bare (100)-oriented TiN relative to amorphous Si3N4 with surface group densities of 4.3 nm⁻² for NH2 and 4.3 nm⁻² for NH, initial uptake of bis(cyclopentadienyl)ruthenium after the inhibitor ethanol (100 Pa; a full layer wherever it stays), partial pressure of the precursor: 10 Pa by transition-state theory on r2SCAN+rVV10 (no better than guessing on published processes) (remark: this method missed its lab check on sticking probabilities; first steps on ideal surfaces, not a film's selectivity; one patch of a glass that a learned potential made; the slab has a lower form; this approach missed its lab check on selectivity; uptake on Si3N4 is rough; uptake on TiN(100) may be too low) → lg of the uptake rate on TiN(100) relative to that on Si3N4, at 150 °C -8.0, lg of the uptake rate on TiN(100) relative to that on Si3N4, at 250 °C -6.3, lg of the uptake rate on TiN(100) relative to that on Si3N4, at 350 °C -5.1